Calculated properties

HSE06 ΔSCF on r2SCAN geometries run on amorphous InGaZnO4 with a low mass density of 5.53 g cm⁻³, Zn atom (neighbours O at 1.88, 2.01, 2.02 and 2.06 Å; nearest metal Ga at 2.81 Å), quenched sample no. 4, free of defects (remark: not checked against measurements; a learned potential made the glass) finished: Zn 2p core-level binding energy shift relative to the Zn average in the defect-free film = -0.02 eV